Simulation summary

## monoclinic RbCuTe$_{3}$ (C2/c)
rev-vdW-DF2 results
D(E) averaged from about 0.4 eV below to about 0.4 eV above E$_{F}$: 0.390 states/eV per atom

## trigonal BaAlP$_{2}$O$_{8}$ (P$\bar{3}$m1)
optB88-vdW results
D(E) averaged from about 0.4 eV below to about 0.4 eV above E$_{F}$: 0.510 states/eV per atom

## Pd8Si2S (P-1)
DFT (PBEsol) results
remark: doubtful: it relaxed to a cell whose proportions differ from the given one's by over 8%
D(E) averaged from about 0.4 eV below to about 0.4 eV above E$_{F}$: 0.396 states/eV per atom

## monoclinic Pd$_{2}$Sb (Cc)
BEEF-vdW results
D(E) averaged from about 0.4 eV below to about 0.4 eV above E$_{F}$: 0.310 states/eV per atom

## monoclinic Ti$_{2}$TaAl$_{9}$ (C2/m)
BEEF-vdW results
D(E) averaged from about 0.4 eV below to about 0.4 eV above E$_{F}$: 0.356 states/eV per atom

## tetragonal TaRuPd$_{2}$ (P4/mmm)
vdW-DF3-opt1 results
D(E) averaged from about 0.4 eV below to about 0.4 eV above E$_{F}$: 0.669 states/eV per atom

## Pd5AgZn4 (P4/mmm), neutral Zn-on-Pd antisite (13-fold site), 40-atom cell
r2SCAN+SOC results
D(E) averaged from about 0.4 eV below to about 0.4 eV above E$_{F}$: 0.259 states/eV per atom

## TaMo2BC (Pmc21)
rev-vdW-DF2 results
D(E) averaged from about 0.4 eV below to about 0.4 eV above E$_{F}$: 0.513 states/eV per atom